Calculated properties

CsRb2TlRe4Te8Se2 [R3] was studied in r²SCAN+rVV10, where its E_f equals -0.48 eV/atom.
rhombohedral Sr₂NiRh₃O₈ [R3̄m, rhombohedral] was studied in DFT (r2SCAN), where its E_f equals -1.61 eV/atom.